We ran r²SCAN+rVV10 on Ce<sub>2</sub>SnBr<sub>8</sub> (space group C2/m, no. 12) and found that its energy above the ground-state hull is 38 meV per atom, its E<sub>coh</sub> is 3.96 eV atom⁻¹, its ρ<sub>calc</sub> is 4.89 g/cm3 and its formation energy with SOC is -1.770 eV atom⁻¹.
When Y6GeTe5 (space group C2/m) is calculated with r²SCAN+rVV10, the optical absorption per unit volume of a small spherical particle in water between 400 and 700 nm is 13 μm²/μm³ and the optical absorption per unit volume of a small spherical particle in water between 700 and 1350 nm is 20 μm²/μm³.
We ran r2SCAN on Nb<sub>3</sub>RhC (space group Cmcm, no. 63) and found that its principal EFG component V<sub>zz</sub> at the Rh site is -9.94 ×10²¹ V/m², its EFG asymmetry parameter η at the Rh site is 0.96, its principal EFG component V<sub>zz</sub> at the C site is 0.35 ×10²¹ V/m² and its EFG asymmetry parameter η at the C site is 0.02.
When CeCo2CmO6 (space group P2_1) is calculated with r²SCAN+U, the absolute local spin moment on curium including SOC is 6.14 μ_B and the net spin moment with SOC is 5.83 μB per formula unit.